Computed values

Si(100)-(2×1), with one H on each dimer atom, Sb atom (in C4H10O2Sb; bonded to 2 O, and to Si of the surface) of the adsorbed product of the step Si-H* + Sb(OEt)3 → Si-Sb(OEt)2* + EtOH, coverage 0.85 per nm² | r2SCAN ΔSCF on r2SCAN+rVV10 geometries (remark: not checked against measurements; the product may have lower forms) | initial-state part of the Sb 3d5/2 shift (relative to Sb bonded to 3 O in gaseous Sb(OEt)3): 0.00 eV